Simulation summary

crystal; symmetry; case; method; result
(1 0 0)-oriented ZrTaC2 surface; P4/nmm; 4.8 Å film; r2SCAN; "average nearest-neighbour interatomic distance 2.192 Å; height difference between the highest and lowest nuclei in the film 3.291 Å; shortest nearest-neighbor distance 2.113 Å"
MgPb2SSe2; P3m1; (11-20) surface, 6.1 Å film; HSE06; "average nearest-neighbour interatomic distance 2.642 Å; height difference between the highest and lowest nuclei in the film 4.407 Å; shortest nearest-neighbor distance 2.444 Å"
Ti4In3; P63/m; (10-10) surface, 13.8 Å film; r2SCAN; "average nearest-neighbour interatomic distance 2.811 Å; height difference between the highest and lowest nuclei in the film 12.93 Å; shortest nearest-neighbor distance 2.726 Å"
(1 0 0)-oriented TaNb2O6 surface; P42/mnm; 9.8 Å film; r2SCAN; "average nearest-neighbour interatomic distance 1.939 Å; height difference between the highest and lowest nuclei in the film 9.622 Å; shortest nearest-neighbor distance 1.842 Å"
Ru4Rh5; I4/mmm; (100) surface, 8.0 Å film; r2SCAN; "average nearest-neighbour interatomic distance 2.557 Å; height difference between the highest and lowest nuclei in the film 6.514 Å; shortest nearest-neighbor distance 2.470 Å"
(1 0 1)-oriented AuGaSe2 surface; P42/m; 4.4 Å film; HSE06; "average nearest-neighbour interatomic distance 2.333 Å; height difference between the highest and lowest nuclei in the film 3.970 Å; shortest nearest-neighbor distance 2.238 Å"
CTa2; -; (11-20) film, about 8 Å thick, with Nb for the outermost Ta; PBEsol; "average nearest-neighbour interatomic distance 2.111 Å; thickness excluding van der Waals radii 6.054 Å; separation between a replacement atom and the closest atom in the rest of the thin film 2.073 Å"
(11-20)-oriented HgZnSeTe surface; P3m1; 8.6 Å film; r2SCAN; "average nearest-neighbour interatomic distance 2.568 Å; height difference between the highest and lowest nuclei in the film 7.576 Å; shortest nearest-neighbor distance 2.401 Å"
(0 1 0)-oriented MgPd3P surface; P21/m; 3.9 Å film; r2SCAN; "average nearest-neighbour interatomic distance 2.394 Å; height difference between the highest and lowest nuclei in the film 2.128 Å; shortest nearest-neighbor distance 2.323 Å"
(1 0 0)-oriented CaGa2SiN4 surface; I-42m; 12.3 Å film; HSE06; "average nearest-neighbour interatomic distance 1.862 Å; height difference between the highest and lowest nuclei in the film 11.65 Å; shortest nearest-neighbor distance 1.716 Å"
(1 0 0)-oriented VSiSb surface; P4/nmm; 7.0 Å film; r2SCAN; "average nearest-neighbour interatomic distance 2.558 Å; height difference between the highest and lowest nuclei in the film 5.535 Å; shortest nearest-neighbor distance 2.453 Å"
InGa2As2Sb; Imm2; (100) surface, 4.2 Å film; r2SCAN; "average nearest-neighbour interatomic distance 2.478 Å; height difference between the highest and lowest nuclei in the film 2.999 Å; shortest nearest-neighbor distance 2.397 Å"
(1 1 0)-oriented ScAuAg surface; P4/mmm; 7.4 Å film; r2SCAN; "average nearest-neighbour interatomic distance 2.850 Å; height difference between the highest and lowest nuclei in the film 5.129 Å; shortest nearest-neighbor distance 2.817 Å"
(1 0 1)-oriented TiZn surface; P4/mmm; 13.5 Å film; r2SCAN; "average nearest-neighbour interatomic distance 2.731 Å; height difference between the highest and lowest nuclei in the film 11.31 Å; shortest nearest-neighbor distance 2.724 Å"
(1 0 0)-oriented In2Al3P5 surface; C2; 4.4 Å film; PBEsol; "average nearest-neighbour interatomic distance 2.458 Å; height difference between the highest and lowest nuclei in the film 5.336 Å; shortest nearest-neighbor distance 2.309 Å"
(11-20)-oriented Ag4CuIn surface; P3m1; 4.4 Å film; r2SCAN; "average nearest-neighbour interatomic distance 2.675 Å; height difference between the highest and lowest nuclei in the film 3.799 Å; shortest nearest-neighbor distance 2.338 Å"
(11-20)-oriented Ca4Se3 surface; R-3m; 10.3 Å film; r2SCAN; "average nearest-neighbour interatomic distance 2.880 Å; height difference between the highest and lowest nuclei in the film 8.437 Å; shortest nearest-neighbor distance 2.831 Å"
(0 1 0)-oriented HgZnSe2 surface; Cm; 4.1 Å film; HSE06; "average nearest-neighbour interatomic distance 2.440 Å; height difference between the highest and lowest nuclei in the film 2.688 Å; shortest nearest-neighbor distance 2.383 Å"
Ru2PtNi; R3m; (11-20) surface, 8.0 Å film; r2SCAN; "average nearest-neighbour interatomic distance 2.508 Å; height difference between the highest and lowest nuclei in the film 6.743 Å; shortest nearest-neighbor distance 2.434 Å"
(0 1 0)-oriented Ag2CdSiSSe3 surface; Cm; 8.2 Å film; HSE06; "average nearest-neighbour interatomic distance 2.364 Å; height difference between the highest and lowest nuclei in the film 8.180 Å; shortest nearest-neighbor distance 2.205 Å"
MgZn4Se4Te; Cm; (010) surface, 4.1 Å film; HSE06; "average nearest-neighbour interatomic distance 2.417 Å; height difference between the highest and lowest nuclei in the film 2.808 Å; shortest nearest-neighbor distance 2.375 Å"
(1 0 1)-oriented HfTa2Ge2 surface; P4/mbm; 12.5 Å film; r2SCAN; "average nearest-neighbour interatomic distance 2.632 Å; height difference between the highest and lowest nuclei in the film 12.01 Å; shortest nearest-neighbor distance 2.503 Å"
MnC2O6; R-3; sheet, 1 layer; r2SCAN+rVV10; "average nearest-neighbour interatomic distance 1.349 Å; thickness excluding van der Waals radii 2.178 Å; a 4.554 Å"
(1 0 0)-oriented CaRu2C2 surface; I4/mmm; 3.8 Å film; r2SCAN; "average nearest-neighbour interatomic distance 2.128 Å; height difference between the highest and lowest nuclei in the film 2.113 Å; shortest nearest-neighbor distance 1.944 Å"